compound	space group	functional	mean atoms-in-molecules (AIM) charge on Ni [e]	mean atoms-in-molecules (AIM) charge on Pd [e]	mean atoms-in-molecules (AIM) charge on Br [e]
Ni5PdBr12	C2/m	r2SCAN+U+rVV10	1.01	0.64	-0.47